Computed values

We ran vdW-DF on MnCaBaO₄ [I4mm] (+1.5% uniaxial deformation along [001]) and found that its largest spin moment on one atom is 2.546 μB.
When H₆VO₃F₃ [R3m] (at p = 6 GPa) is calculated with GGA-PBEsol, the largest spin moment on one atom is 1.838 μB.